DFT results

amorphous indium zinc oxide with an atomic In:Zn ratio of 1:5, O atom (bonded to 2 In and 2 Zn; 3.93 Å from the defect) at an O vacancy with one H 2.7 Å away (charge -1; as H on metal; the missing O was bonded to 4 Zn; the metals nearest to the vacant site are Zn at 1.6 Å, Zn at 1.7 Å, Zn at 1.7 Å, Zn at 2.8 Å and Zn at 3.1 Å) by DFT-r2SCAN (remark: not checked against measurements; a learned potential made the glass; metals trap two of the electrons, and in HSE06 such forms are almost never as stable as charge +1; without the cell's charged background, about 0.2 eV higher per unit of positive charge; with the core hole its sign may differ) => initial-state O 1s core-level shift (CLS) from the mean O binding energy in the defect-free film 0.09 eV, O 1s binding energy shift in the initial-state approximation, relative to the same atom without the defect -0.19 eV
amorphous In-Ga-Zn oxide (In:Ga:Zn = 1:1:4), O atom (bonded to 4 Zn; 3.85 Å from the defect) at an O vacancy (charge 0; the missing O was bonded to 1 Ga and 2 Zn; nearest metals Ga at 1.5 Å, Zn at 1.7 Å, Zn at 2.2 Å, Zn at 3.1 Å and Zn at 3.2 Å) by DFT-r2SCAN (remark: not checked against measurements; a learned potential made the glass; with the core hole its sign may differ) => initial-state O 1s core-level shift (CLS) from the mean O binding energy in the defect-free film -0.26 eV, O 1s binding energy shift in the initial-state approximation, relative to the same atom without the defect 0.13 eV
amorphous indium gallium oxide with an atomic In:Ga ratio of 1:1, O atom (bonded to 1 In and 2 Ga; to 2 In and 2 Ga without the defect; 3.89 Å from the defect) at an O vacancy (charge +2; the missing O was bonded to 3 Ga; nearest metals Ga at 2.2 Å, Ga at 2.2 Å, Ga at 2.8 Å, Ga at 2.9 Å and Ga at 3.5 Å) by DFT-r2SCAN (remark: not checked against measurements; a learned potential made the glass; without the cell's charged background, about 0.2 eV higher per unit of positive charge; with the core hole its sign may differ) => initial-state O 1s core-level shift (CLS) from the mean O binding energy in the defect-free film 0.40 eV, O 1s binding energy shift in the initial-state approximation, relative to the same atom without the defect 0.11 eV
amorphous Ga-Zn oxide (Ga:Zn = 1:5), O atom (neighbours Zn at 1.94 Å (which has 3 O), Zn at 1.96 Å (4 O), Zn at 2.01 Å (4 O), Zn at 2.03 Å (4 O); 2.75 Å from the defect) at an O vacancy holding one H (charge -1; as H on metal; the missing O was bonded to 5 Zn; nearest metals Zn at 2.0 Å, Zn at 2.0 Å, Zn at 2.2 Å, Zn at 2.4 Å and Zn at 2.5 Å) by DFT-r2SCAN (remark: not checked against measurements; a learned potential made the glass; it may ionize in a larger cell; metals trap two of the electrons, and in HSE06 such forms are almost never as stable as charge +1; without the cell's charged background, about 0.2 eV higher per unit of positive charge; with the core hole its sign may differ) => initial-state O 1s core-level shift (CLS) from the mean O binding energy in the defect-free film 0.15 eV, O 1s binding energy shift in the initial-state approximation, relative to the same atom without the defect 0.28 eV
amorphous Ga2O3, O atom (bonded to 3 Ga; 3.24 Å from the defect) at an O vacancy (charge 0; the missing O was bonded to 3 Ga; nearest metals Ga at 1.6 Å, Ga at 1.6 Å, Ga at 2.7 Å, Ga at 3.1 Å and Ga at 3.6 Å) by DFT-r2SCAN (remark: not checked against measurements; a learned potential made the glass; with the core hole its sign may differ) => initial-state O 1s core-level shift (CLS) from the mean O binding energy in the defect-free film -0.25 eV, O 1s binding energy shift in the initial-state approximation, relative to the same atom without the defect -0.34 eV
amorphous gallium zinc oxide with an atomic Ga:Zn ratio of 2:1, O atom (bonded to 2 Ga and 2 Zn; 2.76 Å from the defect) at an O vacancy (charge 0; the missing O was bonded to 2 Ga and 1 Zn; nearest metals Ga at 1.4 Å, Ga at 1.6 Å, Zn at 2.4 Å, Ga at 3.1 Å and Ga at 3.3 Å) by DFT-r2SCAN (remark: not checked against measurements; a learned potential made the glass; with the core hole its sign may differ) => initial-state O 1s core-level shift (CLS) from the mean O binding energy in the defect-free film 0.38 eV, O 1s binding energy shift in the initial-state approximation, relative to the same atom without the defect -0.25 eV
amorphous oxide with a metal composition of In:Ga:Zn = 1:2:1, O atom (bonded to 1 In and 2 Ga; 2.81 Å from the defect) at an O vacancy (charge 0; the missing O was bonded to 1 In, 1 Ga and 1 Zn; nearest metals In at 1.3 Å, Ga at 1.7 Å, Zn at 3.2 Å, In at 3.4 Å and Zn at 3.5 Å) by DFT-r2SCAN (remark: not checked against measurements; a learned potential made the glass; includes a lasting rearrangement of the glass; with the core hole its sign may differ) => initial-state O 1s core-level shift (CLS) from the mean O binding energy in the defect-free film 0.33 eV, O 1s binding energy shift in the initial-state approximation, relative to the same atom without the defect 0.02 eV
amorphous oxide with a metal composition of In:Ga:Zn = 2:1:2, O atom (bonded to 3 In and 1 Zn; 3.87 Å from the defect) at an O vacancy holding one H (charge -1; as H on metal; the missing O was bonded to 3 In and 1 Zn; nearest metals In at 1.8 Å, In at 2.2 Å, Zn at 2.2 Å, In at 2.3 Å and Zn at 3.7 Å) by DFT-r2SCAN (remark: not checked against measurements; a learned potential made the glass; it may ionize in a larger cell; metals trap two of the electrons, and in HSE06 such forms are almost never as stable as charge +1; without the cell's charged background, about 0.2 eV higher per unit of positive charge; with the core hole its sign may differ) => initial-state O 1s core-level shift (CLS) from the mean O binding energy in the defect-free film -0.24 eV, O 1s binding energy shift in the initial-state approximation, relative to the same atom without the defect -0.33 eV
amorphous oxide with a metal composition of In:Ga:Zn = 5:1:3, O atom (neighbours Zn at 1.93 Å (which has 4 O), Zn at 1.97 Å (4 O), Zn at 1.98 Å (4 O), In at 2.40 Å (5 O); 3.06 Å from the defect) at an O vacancy (charge 0; the missing O was bonded to 3 In and 1 Zn; nearest metals Zn at 1.7 Å, In at 2.0 Å, In at 2.2 Å, In at 2.8 Å and Zn at 3.0 Å) by DFT-r2SCAN (remark: not checked against measurements; a learned potential made the glass; it may ionize in a larger cell; with the core hole its sign may differ) => initial-state O 1s core-level shift (CLS) from the mean O binding energy in the defect-free film -0.29 eV, O 1s binding energy shift in the initial-state approximation, relative to the same atom without the defect 0.27 eV
amorphous In-Ga oxide (In:Ga = 3:1), O atom (bonded to 3 In; 3.63 Å from the defect) at interstitial H (charge +1; as a hydroxyl; nearest metals In at 2.7 Å, In at 2.7 Å, In at 2.8 Å, In at 2.9 Å and In at 3.0 Å) by DFT-r2SCAN (remark: not checked against measurements; a learned potential made the glass; includes a lasting rearrangement of the glass; without the cell's charged background, about 0.2 eV higher per unit of positive charge; with the core hole its sign may differ) => initial-state O 1s core-level shift (CLS) from the mean O binding energy in the defect-free film -0.10 eV, O 1s binding energy shift in the initial-state approximation, relative to the same atom without the defect -0.06 eV
InGaZnO$_{4}$ with an amorphous structure, O atom (bonded to 2 In and 1 Ga; 3.07 Å from the defect) at an O vacancy with one H 3.4 Å away (charge -1; as H on metal; the missing O was bonded to 3 In and 1 Ga; the metals nearest to the vacant site are Ga at 1.5 Å, Zn at 1.9 Å, Ga at 2.2 Å, Zn at 3.2 Å and Ga at 3.3 Å) by DFT-r2SCAN (remark: not checked against measurements; a learned potential made the glass; metals trap two of the electrons, and in HSE06 such forms are almost never as stable as charge +1; without the cell's charged background, about 0.2 eV higher per unit of positive charge; with the core hole its sign may differ) => initial-state O 1s core-level shift (CLS) from the mean O binding energy in the defect-free film -0.80 eV, O 1s binding energy shift in the initial-state approximation, relative to the same atom without the defect -0.22 eV
amorphous In-Zn oxide (In:Zn = 1:3), O atom (bonded to 1 In and 3 Zn; 3.85 Å from the defect) at interstitial H (charge -1; as H on metal; nearest metals Zn at 1.6 Å, Zn at 1.7 Å, Zn at 2.8 Å, Zn at 3.1 Å and Zn at 3.2 Å) by DFT-r2SCAN (remark: not checked against measurements; a learned potential made the glass; usually not the lowest form at this charge; includes a lasting rearrangement of the glass; without the cell's charged background, about 0.2 eV higher per unit of positive charge; with the core hole its sign may differ) => initial-state O 1s core-level shift (CLS) from the mean O binding energy in the defect-free film 0.20 eV, O 1s binding energy shift in the initial-state approximation, relative to the same atom without the defect 0.25 eV
amorphous oxide with a metal composition of In:Ga:Zn = 2:3:1, O atom (bonded to 3 Ga; 2.67 Å from the defect) at an O vacancy holding one H (charge +1; as H on metal; the missing O was bonded to 1 In and 2 Ga; nearest metals Ga at 1.8 Å, In at 1.9 Å, Ga at 2.8 Å, Ga at 3.3 Å and Ga at 3.4 Å) by DFT-r2SCAN (remark: not checked against measurements; a learned potential made the glass; without the cell's charged background, about 0.2 eV higher per unit of positive charge; with the core hole its sign may differ) => initial-state O 1s core-level shift (CLS) from the mean O binding energy in the defect-free film 0.49 eV, O 1s binding energy shift in the initial-state approximation, relative to the same atom without the defect 0.03 eV
amorphous indium gallium oxide with an atomic In:Ga ratio of 1:5, O atom (bonded to 1 In and 2 Ga; 3.23 Å from the defect) at interstitial H (charge -1; as a hydroxyl; nearest metals Ga at 2.6 Å, Ga at 2.6 Å, Ga at 2.8 Å, Ga at 2.8 Å and In at 3.0 Å) by DFT-r2SCAN (remark: not checked against measurements; a learned potential made the glass; the structure isn't a minimum in HSE06; metals trap two of the electrons, and in HSE06 such forms are almost never as stable as charge +1; includes a lasting rearrangement of the glass; without the cell's charged background, about 0.2 eV higher per unit of positive charge; with the core hole its sign may differ) => initial-state O 1s core-level shift (CLS) from the mean O binding energy in the defect-free film -0.25 eV, O 1s binding energy shift in the initial-state approximation, relative to the same atom without the defect 0.12 eV
amorphous In-Ga-Zn oxide (In:Ga:Zn = 2:1:1), O atom (neighbours Ga at 1.83 Å (which has 4 O), In at 2.09 Å (5 O), In at 2.18 Å (6 O); 2.47 Å from the defect) at an O vacancy with one H 2.6 Å away (charge -1; as H on metal; the missing O was bonded to 3 In; the metals nearest to the vacant site are In at 1.7 Å, In at 1.8 Å, In at 2.3 Å, In at 3.1 Å and Ga at 3.4 Å) by DFT-r2SCAN (remark: not checked against measurements; a learned potential made the glass; it may ionize in a larger cell; metals trap two of the electrons, and in HSE06 such forms are almost never as stable as charge +1; without the cell's charged background, about 0.2 eV higher per unit of positive charge; with the core hole its sign may differ) => initial-state O 1s core-level shift (CLS) from the mean O binding energy in the defect-free film -0.47 eV, O 1s binding energy shift in the initial-state approximation, relative to the same atom without the defect -0.52 eV
amorphous In-Zn oxide (In:Zn = 1:1), O atom (bonded to 3 In and 1 Zn; 3.47 Å from the defect) at an O vacancy (charge +2; the missing O was bonded to 3 In and 1 Zn; nearest metals In at 2.0 Å, Zn at 2.2 Å, In at 2.4 Å, In at 2.5 Å and In at 3.5 Å) by DFT-r2SCAN (remark: not checked against measurements; a learned potential made the glass; without the cell's charged background, about 0.2 eV higher per unit of positive charge; with the core hole its sign may differ) => initial-state O 1s core-level shift (CLS) from the mean O binding energy in the defect-free film 0.69 eV, O 1s binding energy shift in the initial-state approximation, relative to the same atom without the defect -0.13 eV
amorphous In-Ga-Zn oxide (In:Ga:Zn = 3:1:1), O atom (bonded to 3 In and 1 Ga; 2.88 Å from the defect) at an O vacancy with one H 4.0 Å away (charge -1; as H on metal; the missing O was bonded to 2 In and 2 Zn; the metals nearest to the vacant site are Ga at 1.6 Å, In at 1.6 Å, Zn at 2.1 Å, Ga at 3.2 Å and Zn at 3.4 Å) by DFT-r2SCAN (remark: not checked against measurements; a learned potential made the glass; it may ionize in a larger cell; metals trap two of the electrons, and in HSE06 such forms are almost never as stable as charge +1; without the cell's charged background, about 0.2 eV higher per unit of positive charge; with the core hole its sign may differ) => initial-state O 1s core-level shift (CLS) from the mean O binding energy in the defect-free film 0.07 eV, O 1s binding energy shift in the initial-state approximation, relative to the same atom without the defect -0.08 eV
amorphous In-Zn oxide (In:Zn = 2:1), O atom (bonded to 3 In and 1 Zn; 3.81 Å from the defect) at an O vacancy holding two H (charge 0; as two H on metals; the missing O was bonded to 4 In; nearest metals In at 1.7 Å, In at 2.4 Å, In at 2.4 Å, In at 2.8 Å and Zn at 3.7 Å) by DFT-r2SCAN (remark: not checked against measurements; a learned potential made the glass; includes a lasting rearrangement of the glass; with the core hole its sign may differ) => initial-state O 1s core-level shift (CLS) from the mean O binding energy in the defect-free film -0.13 eV, O 1s binding energy shift in the initial-state approximation, relative to the same atom without the defect 0.12 eV
amorphous indium gallium oxide with an atomic In:Ga ratio of 1:2, O atom (bonded to 1 In and 2 Ga; 2.73 Å from the defect) at an O vacancy holding one H (charge +1; as H on metal; the missing O was bonded to 2 In and 1 Ga; nearest metals Ga at 1.7 Å, In at 2.1 Å, In at 2.3 Å, Ga at 3.4 Å and Ga at 3.5 Å) by DFT-r2SCAN (remark: not checked against measurements; a learned potential made the glass; without the cell's charged background, about 0.2 eV higher per unit of positive charge; with the core hole its sign may differ) => initial-state O 1s core-level shift (CLS) from the mean O binding energy in the defect-free film 0.87 eV, O 1s binding energy shift in the initial-state approximation, relative to the same atom without the defect 0.52 eV
amorphous oxide with a metal composition of In:Ga:Zn = 3:2:1, O atom (bonded to 2 In and 1 Ga; 3.14 Å from the defect) at an O vacancy with one H 2.8 Å away (charge -1; as H on metal; the missing O was bonded to 4 In; the metals nearest to the vacant site are In at 1.7 Å, In at 2.0 Å, In at 2.2 Å, In at 2.4 Å and Ga at 3.4 Å) by DFT-r2SCAN (remark: not checked against measurements; a learned potential made the glass; it may ionize in a larger cell; metals trap two of the electrons, and in HSE06 such forms are almost never as stable as charge +1; without the cell's charged background, about 0.2 eV higher per unit of positive charge; with the core hole its sign may differ) => initial-state O 1s core-level shift (CLS) from the mean O binding energy in the defect-free film -0.60 eV, O 1s binding energy shift in the initial-state approximation, relative to the same atom without the defect -0.06 eV
amorphous oxide with a metal composition of In:Ga:Zn = 2:1:3, O atom (bonded to 2 Ga and 2 Zn; 3.30 Å from the defect) at an O vacancy (charge 0; the missing O was bonded to 1 In, 1 Ga and 1 Zn; nearest metals Ga at 1.7 Å, Zn at 1.7 Å, In at 2.2 Å, In at 3.0 Å and Zn at 3.3 Å) by DFT-r2SCAN (remark: not checked against measurements; a learned potential made the glass; with the core hole its sign may differ) => initial-state O 1s core-level shift (CLS) from the mean O binding energy in the defect-free film -0.59 eV, O 1s binding energy shift in the initial-state approximation, relative to the same atom without the defect -0.07 eV
amorphous oxide with a metal composition of In:Ga:Zn = 1:4:1, O atom (bonded to 3 Ga; 3.66 Å from the defect) at interstitial H (charge +1; as a hydroxyl; nearest metals Ga at 2.4 Å, Zn at 2.5 Å, Ga at 3.1 Å, Ga at 3.2 Å and Ga at 3.3 Å) by DFT-r2SCAN (remark: not checked against measurements; a learned potential made the glass; includes a lasting rearrangement of the glass; without the cell's charged background, about 0.2 eV higher per unit of positive charge; with the core hole its sign may differ) => initial-state O 1s core-level shift (CLS) from the mean O binding energy in the defect-free film 0.08 eV, O 1s binding energy shift in the initial-state approximation, relative to the same atom without the defect 0.09 eV
amorphous indium zinc oxide with an atomic In:Zn ratio of 1:2, O atom (bonded to 1 In and 3 Zn; 3.26 Å from the defect) at interstitial H (charge -1; as H on metal; nearest metals Zn at 1.7 Å, In at 2.0 Å, Zn at 2.7 Å, In at 2.8 Å and Zn at 2.9 Å) by DFT-r2SCAN (remark: not checked against measurements; a learned potential made the glass; usually not the lowest form at this charge; includes a lasting rearrangement of the glass; without the cell's charged background, about 0.2 eV higher per unit of positive charge; with the core hole its sign may differ) => initial-state O 1s core-level shift (CLS) from the mean O binding energy in the defect-free film 0.12 eV, O 1s binding energy shift in the initial-state approximation, relative to the same atom without the defect 0.18 eV
amorphous indium gallium oxide with an atomic In:Ga ratio of 2:1, O atom (bonded to 4 In; to 4 In and 1 Ga without the defect; 2.89 Å from the defect) at an O vacancy (charge 0; the missing O was bonded to 1 In and 2 Ga; nearest metals Ga at 1.7 Å, Ga at 2.0 Å, In at 2.4 Å, In at 2.9 Å and Ga at 3.7 Å) by DFT-r2SCAN (remark: not checked against measurements; a learned potential made the glass; it may ionize in a larger cell; with the core hole its sign may differ) => initial-state O 1s core-level shift (CLS) from the mean O binding energy in the defect-free film -0.34 eV, O 1s binding energy shift in the initial-state approximation, relative to the same atom without the defect 0.09 eV
amorphous In-Ga-Zn oxide (In:Ga:Zn = 10:1:1), O atom (bonded to 2 In, 1 Ga and 1 Zn; 2.99 Å from the defect) at an O vacancy with one H 2.5 Å away (charge -1; as H on metal; the missing O was bonded to 3 In and 1 Ga; the metals nearest to the vacant site are Ga at 1.6 Å, In at 2.1 Å, In at 2.2 Å, In at 2.4 Å and In at 3.6 Å) by DFT-r2SCAN (remark: not checked against measurements; a learned potential made the glass; the structure isn't a minimum in HSE06; metals trap two of the electrons, and in HSE06 such forms are almost never as stable as charge +1; without the cell's charged background, about 0.2 eV higher per unit of positive charge; with the core hole its sign may differ) => initial-state O 1s core-level shift (CLS) from the mean O binding energy in the defect-free film 0.64 eV, O 1s binding energy shift in the initial-state approximation, relative to the same atom without the defect -0.35 eV
amorphous gallium zinc oxide with an atomic Ga:Zn ratio of 5:1, O atom (bonded to 3 Ga; 2.84 Å from the defect) at an O vacancy (charge +2; the missing O was bonded to 3 Ga and 1 Zn; nearest metals Zn at 2.3 Å, Ga at 2.4 Å, Ga at 2.5 Å, Ga at 2.6 Å and Ga at 3.2 Å) by DFT-r2SCAN (remark: not checked against measurements; a learned potential made the glass; includes a lasting rearrangement of the glass; without the cell's charged background, about 0.2 eV higher per unit of positive charge; with the core hole its sign may differ) => initial-state O 1s core-level shift (CLS) from the mean O binding energy in the defect-free film 0.03 eV, O 1s binding energy shift in the initial-state approximation, relative to the same atom without the defect -0.02 eV
amorphous oxide with a metal composition of In:Ga:Zn = 3:1:2, O atom (bonded to 3 In and 1 Zn; 2.79 Å from the defect) at an O vacancy holding two H (charge 0; as two H on metals; the missing O was bonded to 4 In; nearest metals In at 2.1 Å, In at 2.2 Å, In at 2.5 Å, In at 2.5 Å and Ga at 3.6 Å) by DFT-r2SCAN (remark: not checked against measurements; a learned potential made the glass; with the core hole its sign may differ) => initial-state O 1s core-level shift (CLS) from the mean O binding energy in the defect-free film -0.20 eV, O 1s binding energy shift in the initial-state approximation, relative to the same atom without the defect 0.00 eV
amorphous Ga-Zn oxide (Ga:Zn = 1:1), O atom (bonded to 1 Ga and 2 Zn; 2.67 Å from the defect) at an O vacancy holding one H (charge -1; as H on metal; the missing O was bonded to 1 Ga and 2 Zn; nearest metals Zn at 1.5 Å, Zn at 2.1 Å, Ga at 2.7 Å, Ga at 2.9 Å and Ga at 3.4 Å) by DFT-r2SCAN (remark: not checked against measurements; a learned potential made the glass; metals trap two of the electrons; without the cell's charged background, about 0.2 eV higher per unit of positive charge; with the core hole its sign may differ) => initial-state O 1s core-level shift (CLS) from the mean O binding energy in the defect-free film -0.55 eV, O 1s binding energy shift in the initial-state approximation, relative to the same atom without the defect -0.09 eV
amorphous gallium zinc oxide with an atomic Ga:Zn ratio of 1:2, O atom (bonded to 1 Ga and 2 Zn; 3.13 Å from the defect) at interstitial H (charge -1; as a hydroxyl; nearest metals Ga at 2.4 Å, Zn at 2.4 Å, Zn at 2.5 Å, Zn at 2.6 Å and Zn at 2.7 Å) by DFT-r2SCAN (remark: not checked against measurements; a learned potential made the glass; metals trap two of the electrons, and in HSE06 such forms are almost never as stable as charge +1; without the cell's charged background, about 0.2 eV higher per unit of positive charge; with the core hole its sign may differ) => initial-state O 1s core-level shift (CLS) from the mean O binding energy in the defect-free film -0.05 eV, O 1s binding energy shift in the initial-state approximation, relative to the same atom without the defect 0.11 eV
In$_{2}$O$_{3}$ with an amorphous structure, O atom (bonded to 3 In; 3.79 Å from the defect) at interstitial H (charge -1; as a hydroxyl; nearest metals In at 2.5 Å, In at 2.6 Å, In at 2.8 Å, In at 2.8 Å and In at 3.0 Å) by DFT-r2SCAN (remark: not checked against measurements; a learned potential made the glass; it may ionize in a larger cell; metals trap two of the electrons, and in HSE06 such forms are almost never as stable as charge +1; includes a lasting rearrangement of the glass; without the cell's charged background, about 0.2 eV higher per unit of positive charge; with the core hole its sign may differ) => initial-state O 1s core-level shift (CLS) from the mean O binding energy in the defect-free film -0.41 eV, O 1s binding energy shift in the initial-state approximation, relative to the same atom without the defect 0.18 eV
amorphous In-Ga-Zn oxide (In:Ga:Zn = 5:1:6), O atom (of a hydroxyl; neighbours Zn at 1.98 Å (which has 4 O), Zn at 2.15 Å (4 O), In at 2.16 Å (5 O); H at 0.979 Å; 0.98 Å from the defect) at interstitial H (charge -1; as a hydroxyl; nearest metals Zn at 2.3 Å, Zn at 2.4 Å, Zn at 2.5 Å, In at 2.9 Å and Zn at 2.9 Å) by DFT-r2SCAN (remark: not checked against measurements; a learned potential made the glass; it may ionize in a larger cell; metals trap two of the electrons, and in HSE06 such forms are almost never as stable as charge +1; includes a lasting rearrangement of the glass; without the cell's charged background, about 0.2 eV higher per unit of positive charge; with the core hole its sign may differ) => initial-state O 1s core-level shift (CLS) from the mean O binding energy in the defect-free film 0.51 eV, O 1s binding energy shift in the initial-state approximation, relative to the same atom without the defect 0.24 eV
amorphous In-Ga-Zn oxide (In:Ga:Zn = 1:3:6), O atom (bonded to 1 In, 1 Ga and 2 Zn; 3.49 Å from the defect) at interstitial H (charge +1; as a hydroxyl; nearest metals Zn at 2.2 Å, Zn at 2.4 Å, Ga at 2.4 Å, In at 2.7 Å and Zn at 2.8 Å) by DFT-r2SCAN (remark: not checked against measurements; a learned potential made the glass; without the cell's charged background, about 0.2 eV higher per unit of positive charge; with the core hole its sign may differ) => initial-state O 1s core-level shift (CLS) from the mean O binding energy in the defect-free film 0.68 eV, O 1s binding energy shift in the initial-state approximation, relative to the same atom without the defect 0.00 eV